Calculated properties

crystal  space group  theory  remark  enthalpy of formation [eV per atom]
monoclinic CrMoGe2S2  #10  LDA  not the ground state; doubtful: it includes the strain energy of another functional's geometry  -0.22